{"formula": "AlCoGaO4", "sg": "P41, No. 76", "xc": "r2SCAN+U", "remark": "without LO-TO splitting", "highest-frequency Γ mode without LO–TO splitting [cm^-1]": 748}